a-GaZnO (Ga:Zn = 1:2), O atom (bonded to 1 Ga and 2 Zn; 3.54 Å from the defect) at interstitial H (charge +1; as a hydroxyl; nearest metals Zn at 2.4 Å, Ga at 2.4 Å, Zn at 2.5 Å, Zn at 2.7 Å and Ga at 2.9 Å)
functional: HSE06 on r2SCAN geometries
remark: such values missed their lab check; a learned potential made the glass
quadrupole coupling C_Q of ¹⁷O: 4.78 MHz

amorphous In2O3 (a-In2O3), O atom (bonded to 3 In at 1.99 to 2.13 Å), pristine, quenched model 5
functional: HSE06 on r2SCAN geometries
remark: such values missed their lab check; a learned potential made the glass
quadrupole coupling C_Q of ¹⁷O: 3.90 MHz

a-InGaO (In:Ga = 1:1), O atom (bonded to 2 In and 1 Ga; 2.68 Å from the defect) at an O vacancy holding one H (charge +1; as H on metal; the missing O was bonded to 3 In and 1 Ga; nearest metals Ga at 1.9 Å, In at 2.3 Å, In at 2.6 Å, In at 2.7 Å and Ga at 3.6 Å)
functional: LAK on r2SCAN geometries
remark: such values missed their lab check; a learned potential made the glass
quadrupole coupling C_Q of ¹⁷O: 4.81 MHz

amorphous In-Ga oxide (In:Ga = 2:1), O atom (bonded to 2 In and 2 Ga at 1.89 to 2.56 Å), defect-free, quenched sample 7
functional: DFT-r2SCAN
remark: such values missed their lab check; a learned potential made the glass
quadrupole coupling C_Q of ¹⁷O: -1.18 MHz
field-gradient asymmetry η: 0.39

a-In–Ga–Zn–O with cation ratio In:Ga:Zn = 1:4:1, O atom (bonded to 1 In and 2 Ga; 3.42 Å from the defect) at interstitial H (charge -1; as H on metal; nearest metals Ga at 1.7 Å, Zn at 1.9 Å, Zn at 2.6 Å, Ga at 3.1 Å and Ga at 3.3 Å)
functional: DFT-r2SCAN
remark: such values missed their lab check; a learned potential made the glass; usually not the lowest form at this charge
quadrupole coupling C_Q of ¹⁷O: 5.42 MHz
field-gradient asymmetry η: 0.72

a-InGaO (In:Ga = 1:5), O atom (bonded to 3 Ga at 1.83 to 1.98 Å), pristine, quenched model 3
functional: DFT-r2SCAN
remark: such values missed their lab check; a learned potential made the glass
quadrupole coupling C_Q of ¹⁷O: 4.69 MHz
field-gradient asymmetry η: 0.62

a-InZnO (In:Zn = 1:5), O atom (of a hydroxyl; neighbours Zn at 2.06 Å (which has 4 O), Zn at 2.14 Å (5 O), Zn at 2.15 Å (4 O); H at 0.976 Å; 0.98 Å from the defect) at interstitial H (charge -1; as a hydroxyl; nearest metals Zn at 2.4 Å, Zn at 2.5 Å, Zn at 2.7 Å, Zn at 2.8 Å and In at 2.8 Å)
functional: LAK on r2SCAN geometries
remark: such values missed their lab check; a learned potential made the glass; it may ionize in a larger cell; metals trap two of the electrons, and in HSE06 such forms are almost never as stable as charge +1; includes a lasting rearrangement of the glass
quadrupole coupling C_Q of ¹⁷O: -6.28 MHz
field-gradient asymmetry η: 0.43

amorphous In-Ga-Zn oxide (In:Ga:Zn = 2:2:1), O atom (bonded to 1 In and 2 Ga; 2.16 Å from the defect) at interstitial H (charge -1; as a hydroxyl; nearest metals In at 2.6 Å, Ga at 2.7 Å, In at 2.8 Å, Ga at 2.8 Å and In at 2.8 Å)
functional: HSE06 on r2SCAN geometries
remark: such values missed their lab check; a learned potential made the glass; metals trap two of the electrons, and in HSE06 such forms are almost never as stable as charge +1; includes a lasting rearrangement of the glass
quadrupole coupling C_Q of ¹⁷O: -4.70 MHz

a-InGaO (In:Ga = 1:2), O atom (bonded to 3 In and 1 Ga; 3.10 Å from the defect) at an O vacancy (charge 0; the missing O was bonded to 2 In and 2 Ga; nearest metals In at 1.8 Å, Ga at 2.1 Å, Ga at 2.1 Å, In at 2.6 Å and Ga at 3.3 Å)
functional: DFT-r2SCAN
remark: such values missed their lab check; a learned potential made the glass
quadrupole coupling C_Q of ¹⁷O: -3.06 MHz
field-gradient asymmetry η: 0.84

a-In–Ga–Zn–O with cation ratio In:Ga:Zn = 1:3:2, O atom (bonded to 2 Ga and 1 Zn; 3.64 Å from the defect) at interstitial H (charge -1; as a hydroxyl; nearest metals Ga at 2.4 Å, Ga at 2.7 Å, Ga at 2.7 Å, In at 2.7 Å and In at 2.8 Å)
functional: DFT-r2SCAN
remark: such values missed their lab check; a learned potential made the glass; metals trap two of the electrons, and in HSE06 such forms are almost never as stable as charge +1
quadrupole coupling C_Q of ¹⁷O: 4.49 MHz
field-gradient asymmetry η: 0.60

amorphous InGaZnO4 (cooled at 270 K/ps), O atom (bonded to 3 In; 3.74 Å from the defect) at an O vacancy with one H 3.6 Å away (charge -1; as H on metal; the missing O was bonded to 2 In and 1 Ga; the metals nearest to the vacant site are Zn at 1.5 Å, In at 1.9 Å, Zn at 2.1 Å, Zn at 2.6 Å and Ga at 3.0 Å)
functional: HSE06 on r2SCAN geometries
remark: such values missed their lab check; a learned potential made the glass; metals trap two of the electrons, and in HSE06 such forms are almost never as stable as charge +1; includes a lasting rearrangement of the glass
quadrupole coupling C_Q of ¹⁷O: 5.20 MHz

a-InZnO (In:Zn = 2:1), O atom (bonded to 1 In and 3 Zn; 3.11 Å from the defect) at interstitial H (charge +1; as a hydroxyl; nearest metals Zn at 2.4 Å, Zn at 2.5 Å, In at 2.6 Å, Zn at 2.6 Å and Zn at 3.0 Å)
functional: DFT-r2SCAN
remark: such values missed their lab check; a learned potential made the glass
quadrupole coupling C_Q of ¹⁷O: 2.05 MHz
field-gradient asymmetry η: 0.71